Simulation summary

Compound & Symmetry & Case & Method & Result \\
\hline
Au2SnSb & P4/mmm & - & PET-OMAD-S (machine-learned potential) & energy relative to the ordered R-3m structure -5.210 meV per atom \\
monoclinic Sc8Te3Se9 & C2 & - & r²SCAN & mean atomic volume 25.8 Å3/atom \\
TaNiCu2 & Pmmn & - & SevenNet-l3i5 (machine-learned potential) & modulus of rigidity (Hill average) 45.50 GPa; isotropic Young's modulus in the Voigt–Reuss–Hill (VRH) scheme 125.4 GPa; Hill-averaged Poisson ratio 0.378; polycrystalline longitudinal sound velocity 4.454 km/s; vt (polycrystal) 1.971 km/s; ΘD (elastic) 281.7 K \\
tetragonal La5As4Bi & I4/mmm & uniaxial [110] strain of -1% & AM05 & density of states N(E) averaged over approximately EF ± 0.2 eV 0.100 states/eV per atom \\